According to r2SCAN+U, Cs2VO(P2O7) [No. 62] has an on-site magnetic moment m_V of 0.71 μ_B.